orthorhombic NH<sub>4</sub>V(HPO<sub>3</sub>)<sub>2</sub> in Cmc2<sub>1</sub> by r²SCAN+U+rVV10 and HSE06 => frequency of the highest polar LO mode 3537 cm⁻¹
orthorhombic cesium fluoroborate in Pnma by DFT (r2SCAN) => frequency of the highest polar LO mode 1154 cm⁻¹
rhombohedral ZnCr<sub>2</sub>TiO<sub>6</sub> in R3 by r²SCAN+U and HSE06 => frequency of the highest polar LO mode 764 cm⁻¹
orpiment (diarsenic trisulfide) by r²SCAN and r²SCAN+rVV10 => frequency of the highest polar LO mode 396 cm⁻¹
graftonite-type Mn3(PO4)2 in P21/c by r²SCAN+U and HSE06 => frequency of the highest polar LO mode 1141 cm⁻¹
SrY2O4 in Cmcm by DFT (r2SCAN) => frequency of the highest polar LO mode 615 cm⁻¹
orthorhombic La<sub>3</sub>BiO<sub>4</sub>Se<sub>3</sub> in Amm2 by DFT (r2SCAN) => frequency of the highest polar LO mode 499 cm⁻¹
matlockite-type praseodymium oxychloride by DFT (r2SCAN) => frequency of the highest polar LO mode 545 cm⁻¹
tetragonal Ba<sub>3</sub>GaO<sub>4</sub>F in I4/mcm by DFT (r2SCAN) => frequency of the highest polar LO mode 645 cm⁻¹
monoclinic MgBe<sub>2</sub>S<sub>3</sub> in Cc by DFT (r2SCAN) => frequency of the highest polar LO mode 621 cm⁻¹
triclinic Eu<sub>2</sub>(C<sub>2</sub>O<sub>4</sub>)(HPO<sub>3</sub>)<sub>2</sub>·4H<sub>2</sub>O in P-1 by r²SCAN and HSE06 => frequency of the highest polar LO mode 3679 cm⁻¹
monoclinic La<sub>2</sub>MgMoO<sub>6</sub> in P2<sub>1</sub>/c by r²SCAN+U and HSE06 => frequency of the highest polar LO mode 679 cm⁻¹